Crystal  System  Method  Remark  Highest normal-mode frequency (harmonic) [cm^-1]
aqueous [InF3(H2O)4]  pentagonal bipyramidal, singlet  B3LYP-D4/C-PCM with no outer waters  -  3821
[Cd(C6H5O7)(H2O)5]⁻(aq)  capped trigonal prismatic, singlet, ligand bound by 1 alcohol OH and 1 carboxyl O, protonated at coordinated alcohol O; ligand, in any protonation state: citrate  B3LYP-D4/C-PCM with no outer waters  -  3834
[GaCl4]⁻(aq)  T-4 geometry, singlet spin state  B3LYP-D4/C-PCM with no outer waters  -  356
aqueous [MoF3(H2O)3]  octahedral, quartet  B3LYP-D4/C-PCM with no outer waters  -  3805
aqueous [Cu(CO3)(H2O)2]⁻  T-shaped, singlet, ligand bound by 1 O; ligand, in any protonation state: carbonate  B3LYP-D4/C-PCM with no outer waters  -  3815
Ru(C2H4NO2)2(H2O)2⁺ (aq)  octahedral, doublet, ligand bound by 2 amine N and 2 carboxyl O; ligand, in any protonation state: glycinate  B3LYP-D4/C-PCM with no outer waters  -  3798
aqueous [Co(H3SiO4)2(H2O)4]  octahedral, quartet, ligand bound by 2 O, protonated at O ×6; ligand, in any protonation state: silicate  B3LYP-D4/C-PCM with no outer waters  -  3832
Zn(C2H8N2)(H2O)4²⁺ (aq)  octahedral, singlet, ligand bound by 2 amine N; ligand, in any protonation state: ethylenediamine  B3LYP-D4/C-PCM with no outer waters  -  3833
aqueous [PtCl3(OH)3]²⁻  octahedral, singlet  B3LYP-D4/C-PCM with no outer waters  -  3758
aqueous [Ba(H2O)9]²⁺  capped square antiprismatic, singlet  B3LYP-D4/C-PCM with no outer waters  -  3850
Cu(C6H5N3)(H2O)5²⁺ (aq)  octahedral, doublet, ligand bound by 1 ring N, protonated at ring N; ligand, in any protonation state: benzotriazole  B3LYP-D4/C-PCM with no outer waters  a structure keeps a stray imaginary mode  3845
Fe(NH3)3(OH)(H2O)2²⁺ (aq)  octahedral sextet, five unpaired electrons  B3LYP-D4/C-PCM with no outer waters  -  3818
aqueous [Co(H3SiO4)(H2O)5]⁺  octahedral, quartet, ligand bound by 1 O, protonated at O ×3; ligand, in any protonation state: silicate  B3LYP-D4/C-PCM with no outer waters  -  3830
aqueous C7H3NO4²⁻  singlet; ligand, in any protonation state: dipicolinate  B3LYP-D4/C-PCM with no outer waters  -  3232
aqueous [MoO3(C6H4NO2)(OH)]²⁻  distorted octahedral, singlet, ligand bound by 1 carboxyl O and 1 ring N; ligand, in any protonation state: picolinate  B3LYP-D4/C-PCM with no outer waters  -  3824
[InCl3(OH)(H2O)2]⁻(aq)  distorted octahedral structure, 2S + 1 = 1  B3LYP-D4/C-PCM with no outer waters  -  3822